compound  space group  system  theory  remark  result
cubic AlAs (aluminum arsenide)  F-43m  Zn_Al at the Al core of the 30° Shockley partial dislocation, Burgers vector 1/6⟨112⟩, line along ⟨110⟩, glide plane (111), core structure: glide set, with its core atoms paired along the line, one defect per 16.1 Å of line  r2SCAN  -  nearest-neighbour distance of Zn in the bulk, charge state -1 2.45 angstrom; Löwdin partial charge of Zn in the bulk for the -1 charge state 1.26 e
dimerized Si0.5Ge0.5(100) (2×1) precovered with one H per dimer atom and loaded with an additional 3.3 HF per nm²  -  recoil ejection of GeHSiF3 from the surface, kick along the outward normal to the group GeHSiF3 as a whole, which has 2 Ge-Ge bonds to the surface and whose Ge lies 3.13 Å below the highest atom, 1.22 nm² cell at 0 K, one trajectory after a recoil of 6.279 eV  r2SCAN molecular dynamics  -  change in potential energy ΔU at t = 19.3 fs 0.71 eV; change in potential energy ΔU at t = 40.3 fs 1.85 eV; change in potential energy ΔU at t = 64.3 fs 2.87 eV; change in potential energy ΔU at t = 95.8 fs 3.93 eV; change in potential energy ΔU at t = 143.8 fs 4.89 eV; change in potential energy ΔU at t = 224.8 fs 4.70 eV
reaction 1/2 [CoCl2]2(g) + 1/2 Si2H6(g) → Co(s) + SiCl2(g) + 3/2 H2(g)  -  -  optB88-vdW//rev-vdW-DF2  this method missed its lab check, putting depositions too far uphill  ΔE_elec of reaction -0.85 eV; Gibbs free energy of reaction at 200 °C and 1 bar partial pressure of each gas -1.70 eV; Gibbs free energy of reaction at 300 °C and 1 bar partial pressure of each gas -1.85 eV; Gibbs free energy of reaction at 400 °C and 1 bar partial pressure of each gas -2.01 eV
4H-silicon carbide  P63mc  B-on-C substitution complexed with a Si antisite on the C site (B_{C}–Si_{C}), 4H polytype, charge 0, spin 1/2, on the quasi-cubic site of C and the quasi-cubic site of C, about C1 symmetry, nucleus: C with 4 Si at 1.88 to 1.89 Å, 3.11 Å from the atom with the most spin  r2SCAN on HSE06 geometries  in a test radical the isotropic part was over 25% off the all-electron value  isotropic ¹³C hyperfine coupling constant 24.6 MHz; ¹³C anisotropic hyperfine parameter b (A∥ = a + 2b) 5.63 MHz
AgCl(100) slab  -  reaction Ag* + TMEDA(g) → Ag(TMEDA)* (TMEDA = tetramethylethylenediamine) at a top Ag atom (originally bonded to 4 Cl), 1.81 nm² cell  rev-vdW-DF2//r2SCAN+rVV10  not checked against measurements; the whole slab distorted, so it may not be the real surface  reaction energy of the ligand uptake step -1.18 eV
bottom Mo(110) / wurtzite Al0.67Sc0.33N (0001) / top W(110) capacitor at short circuit  -  8 cation planes thick, ordered alloy with zigzag chains of the rarer cation, bcc Mo and bcc W strained to fit the film, abrupt single-domain model, polarized toward the top interface  TASK on r2SCAN+rVV10 geometries  not checked against measurements  out-of-plane electric field in the film (negative when opposite to the polarization) 2.6 MV/cm
a-Ga-Zn-O (cation ratio Ga:Zn = 5:1)  -  O atom (neighbours Ga at 1.90 Å (which has 4 O), Ga at 1.95 Å (5 O), Ga at 2.01 Å (5 O), Zn at 2.03 Å (5 O)), defect-free, quenched sample 1, 1 eV broadening, energy scale calibrated to ZnO's measured peak  r2SCAN with half a core hole  not checked against measurements; a learned potential made the glass  σ_peak (O K-edge absorption, 1st of 3 peaks) 1.25 Mb; oxygen K-edge photoabsorption cross section at peak 2 of 3 1.19 Mb; O K-edge XANES peak cross-section (peak 3 of 3) 0.87 Mb
ZnF2 (110) with one ZnF2 unit added  -  reaction Zn* + 2 F* + H(Me2amd)(g) → ZnF(Me2amd)(g) + HF(g) (Me2amd = N,N'-dimethylacetamidinate) at the added Zn atom (originally bonded to 5 F), 1.65 nm² cell  RPBE//r2SCAN+rVV10  r2SCAN+rVV10 missed its lab check on which materials etch  ΔE_overall per atom removed 0.76 eV
cubic CoSi2 (cobalt disilicide)  Fm-3m  random distribution of interstitial carbon, 2.9 per 100 lattice sites, begun on the site that a learned potential chose  r2SCAN on PBEsol geometries  the interstitials may not be on their most stable site; not fully relaxed  electronic density of states at the Fermi energy, N(E_F) 0.24 states/(eV atom)
gaseous BCl2(OtBu)  -  name: (tert-butoxy)dichloroborane  binary-encounter-Bethe (BEB) theory on G0W0 levels//ωB97X-D3(BJ)  this method missed its lab check  total electron-impact ionization cross section at the peak 21.0 Å²
Ti solute at the fcc Cu Σ5 (001) twist boundary  -  substituting for Cu, 1.56 solute atoms per nm²  r2SCAN + Landauer transport  this method missed its lab check on pure metals' clean boundaries; what a magnetic solute adds depends strongly on the functional; the functionals differ on the solute's moment; may not be converged  AR_↑ 0.968 fΩ m²; spin-down RA product 0.686 fΩ m²
bare NiO(100)  -  etch step *OH + *OH → *O + H2O(g) (H2O forming from OH and a neighbouring OH; once the site has reacted with 2 HBr), 1.38 nm² cell  r2SCAN+rVV10  no Hubbard U; other bonds change too; the initial surface may have a lower form  ΔZPE of reaction with the products at infinite separation -0.08 eV
C2H5/Ru(0001) precovered with hfac at a density of 1.3 nm⁻²  -  1.59 nm² cell, hfac: hexafluoroacetylacetonate  r2SCAN+rVV10//rev-vdW-DF2  the same calculation in rev-vdW-DF2 missed its lab check on clean surfaces  formation energy w.r.t. CH4(g) + H2(g) 0.58 eV
SiH3CH3 adsorbed on Si-terminated IrSi(011) (b < a < c) precovered with 8.9 Cl nm⁻²  -  1.57 nm² cell  rev-vdW-DF2  -  net charge of the adsorbed species by Bader analysis 0.01 e; adsorption-induced work function change 0.03 eV; top harmonic vibrational frequency of the adsorbed species 3024 cm^-1
wurtzite AlN  P63mc  Be on Al's site, charge -1, atom: Al with 4 N at 1.86 to 1.93 Å, 3.0 Å from the defect  r2SCAN ΔSCF  such values missed their lab check, which had only other elements  Al 2p core-level shift (CLS) referenced to the ideal bulk crystal -0.59 eV; Al 2p initial-state CLS vs. defect-free bulk -0.58 eV; ΔE_B(Al 2p) due to final-state effects (vs. the pristine host) -0.01 eV
non-crystalline In–Ga–Zn oxide with [In]:[Ga]:[Zn] = 2:1:2  -  O atom (bonded to 1 In and 2 Ga at 1.84 to 2.20 Å), defect-free, quenched sample 5  HSE06 on r2SCAN geometries  such values missed their lab check; a learned potential made the glass  ¹⁷O NMR quadrupolar coupling parameter C_Q 5.66 MHz
a-Ga-Zn-O (cation ratio Ga:Zn = 1:2)  -  Zn atom (with a share of the trapped electrons; neighbours O at 1.96, 2.04 and 2.10 Å; nearest metal Ga at 2.44 Å; 3.69 Å from the defect) at interstitial H (charge -1; as a hydroxyl; nearest metals Ga at 2.4 Å, Zn at 2.5 Å, Zn at 2.5 Å, Zn at 2.7 Å and Zn at 2.7 Å)  r2SCAN  not checked against measurements; a learned potential made the glass; metals trap two of the electrons, and in HSE06 such forms are almost never as stable as charge +1; includes a lasting rearrangement of the glass; without the cell's charged background, about 0.2 eV higher per unit of positive charge; with the core hole its sign may differ  initial-state ΔBE(Zn 1s) vs. the Zn mean in the defect-free film 0.79 eV; defect-induced initial-state shift in the Zn 1s binding energy of the same atom 1.01 eV
Si(100)-(2×1), with one Br on each dimer atom  -  one impact of a neutral 5 eV F atom, incident along the normal, on a line that passes 0.93 Å from Br 2.1 Å above the top and 0.70 Å from Si at the top, slab at 0 K, depths below the host's highest atom, negative above it  r2SCAN molecular dynamics  one trajectory, not a mean  distance from the impinging particle to its closest neighbor after 1.2 fs of simulation time 3.39 angstrom; distance from the impinging particle to its closest neighbor after 9.6 fs of simulation time 2.79 angstrom; distance from the impinging particle to its closest neighbor after 18 fs of simulation time 2.20 angstrom; distance from the impinging particle to its closest neighbor after 26.4 fs of simulation time 1.66 angstrom; distance from the impinging particle to its closest neighbor after 30.9 fs of simulation time 1.52 angstrom; distance from the impinging particle to its closest neighbor after 38.3 fs of simulation time 1.72 angstrom
o-hafnium oxide  Pca21  Y-on-Hf substitution complexed with H in an interstitial position (Y_{Hf}–H_{i}), charge +1, spin 1/2, about C1 symmetry  r2SCAN on HSE06 geometries  the electron may be partly the host's own  spin population summed over all H atoms 0.00 electrons; spin population summed over all Hf atoms -0.04 electrons; spin population summed over all O atoms 1.04 electrons; spin population summed over all Y atoms 0.00 electrons
Ge(111), with one H on each top Ge atom  -  etch step (*Ge)SiH3 + HF(g) → *GeH + SiH3F(g) (HF breaking the last Si-Ge back bond), 1.25 nm² cell  r2SCAN+rVV10  this method missed its lab check on barriers  barrier height ΔE‡ above the adsorbed pre-reaction complex 1.45 eV; TS energy relative to isolated reactants 1.27 eV; backward activation energy E_a,b (adsorbed products as reference) 2.21 eV
gaseous RuOCl4  -  name: tetrachlorooxoruthenium  binary-encounter-Bethe (BEB) theory on G0W0 levels//ωB97X-D3(BJ)  not checked against measurements  Maxwellian electron-impact ionization rate coefficient at T_e = 2 eV 3.5e-16 m³/s; Maxwellian electron-impact ionization rate coefficient at T_e = 3 eV 3.4e-15 m³/s; Maxwellian electron-impact ionization rate coefficient at T_e = 5 eV 2.5e-14 m³/s; Maxwellian electron-impact ionization rate coefficient at T_e = 10 eV 1.4e-13 m³/s
transition state of the gas-phase protolysis TaH2Cp2F + HF → TaHCp2F2 + H2  -  singlet path  ωB97X-D3(BJ)  -  forming H-H bond distance 0.91 angstrom; Mayer bond index of the incipient H–H bond 0.52
AlClF* → AlCl* + F* step on Al-terminated D0₂₃-ZrAl3(110)  -  -  rev-vdW-DF2  this method puts whole depositions too far uphill  reaction energy E_rxn, non-interacting separate adsorbates 0.29 eV
gaseous BMe2(NSi2H6)  -  name: (disilylamino)dimethylborane  binary-encounter-Bethe (BEB) theory on Hartree-Fock orbitals with an ωB97M-V threshold  this method missed its lab check  total electron-impact ionization cross section at the peak 17.2 Å²